PBE predicts that orthorhombic HfSnGeSiO<sub>8</sub> [Pmmm, orthorhombic] (remark: doubtful: it includes the strain energy of another functional's geometry) has a formation energy per atom of -2.1 eV/atom.

LDA predicts that monoclinic Al<sub>3</sub>In<sub>5</sub>N<sub>4</sub>P<sub>4</sub> [Cm, monoclinic] has a formation energy per atom of -0.3 eV/atom.

PBEsol predicts that a two-dimensional crystal of tetragonal CuSnO<sub>2</sub> [P4mm, tetragonal] (1 ML) (remark: doubtful: it includes the strain energy of another functional's geometry) has a formation energy per atom of -0.8 eV/atom.

PW91 gives monoclinic ScIn<sub>2</sub>Cu<sub>3</sub>O<sub>6</sub> [C2/m, monoclinic] (remark: doubtful: it includes the strain energy of another functional's geometry) a formation energy per atom of -1.5 eV/atom.